{"compound": "interstitial Ir in amorphous InGaZnO4", "system": "q = -1, ensemble mean over amorphous models, lowest-energy site in each", "method": "DFT (r2SCAN)", "remark": "this method missed its lab check; a learned potential made the glass; charge or spin leaves the guest in some cells", "nearest-neighbour distance from Ir [Å]": 2.02}
{"compound": "interstitial Ir in amorphous La2Si2O7", "system": "q = +1, ensemble mean over amorphous models, lowest-energy site in each", "method": "DFT (r2SCAN)", "remark": "this method missed its lab check; a learned potential made the glass", "nearest-neighbour distance from Ir [Å]": 2.04}